Computed values

(Be, Si) co-doped layered hexagonal GaN with 8.33% Be and 8.33% Si on the cation sites, layers held flat, fully relaxed, single Ga40Be4Si4N48 SQS | r2SCAN+rVV10 | mean Bader charge of Ga 1.70 e | mean Bader charge of Be 1.74 e | mean Bader charge of Si 3.13 e | mean Bader charge of N -1.82 e